{"compound": "bare Ru(0001) surface", "system": "dicarbonyl(cyclopentadienyl)(ethyl)ruthenium adsorbed, 1.01 nm² periodic slab model", "method": "r2SCAN+rVV10", "closest approach of the molecule's C to any surface Ru atom [Å]": 2.04, "closest approach of the molecule's O to any surface Ru atom [Å]": 2.13, "shortest Ru–Ru distance between the molecule and the surface [Å]": 2.79, "largest C-O bond stretch on adsorption [%]": 9, "Bader net charge of the adsorbate [e]": -0.93}
{"compound": "pristine Mo(110)", "system": "ordered monolayer of the alkyne C14H26 (R-C≡CH → RCC* + ½ H2, R = dodecyl)", "method": "BEEF-vdW on rev-vdW-DF2 geometries", "remark": "not checked against measurements; a small difference, which magnifies errors", "reaction energy per additional molecule as coverage goes from 3.58 to 4.09 nm⁻² (negative if favourable) [eV]": -3.0, "reaction energy per additional molecule as coverage goes from 4.09 to 4.77 nm⁻² (negative if favourable) [eV]": -3.3}